First-principles data

At the PBE0-D3(BJ) on r2SCAN+rVV10 geometries level, the reaction Si-O + NH3 → Si-NH2 + H-O of one molecule with one Si-O bond in amorphous SiO2 of ordinary density, built by bond switching (at one 1.63 Å bond picked for a low transition state, with the attacked Si bonded to 4 O, and the leaving O to 2 Si at an angle of 131° to the bond) (remark: not checked against measurements; the glass is a bond-switching model) shows an E(pre-reaction complex) − E(empty glass) − E(free molecule) of -0.53 eV.
According to r2SCAN+rVV10, the reaction Sc-O + H2O → Sc-OH + H-O of one molecule with one Sc-O bond in non-crystalline Sc2O3 (at one 2.11 Å bond picked for a low transition state and for a low product, with the attacked Sc bonded to 6 O, and the leaving O to 4 Sc at angles of 101°, 104° and 113° to the bond) (remark: not checked against measurements; a learned potential made the glass; the search is unsure in glasses with a metal) has an E(pre-reaction complex) − E(empty glass) − E(free molecule) of -0.75 eV.
At the r2SCAN on r2SCAN+rVV10 geometries level, the reaction Si-O + HF → Si-F + H-O of one molecule with one Si-O bond in amorphous SiO_x network with stoichiometry x = 1.75 (represented by Si40O70) (at one 1.62 Å bond picked as typical, with the attacked Si bonded to 4 O, and the leaving O to 2 Si at an angle of 135° to the bond) (remark: not checked against measurements; the glass is a bond-switching model) shows an E(pre-reaction complex) − E(empty glass) − E(free molecule) of -0.35 eV.
According to PBE0-D3(BJ) on r2SCAN+rVV10 geometries, the reaction Si-CH3 + HCl → Si-Cl + CH4 of one molecule with one Si-CH3 bond in organosilicate glass (SiCOH) with one methyl group to each Si (modelled as Si22C22O33H66) (at one 1.84 Å bond picked for a low transition state, with the attacked Si bonded to 3 O and 1 C, and the leaving C to 3 H and 1 Si at angles of 111°, 111° and 112° to the bond) (remark: not checked against measurements; the glass is a bond-switching model) has an E(pre-reaction complex) − E(empty glass) − E(free molecule) of -0.49 eV.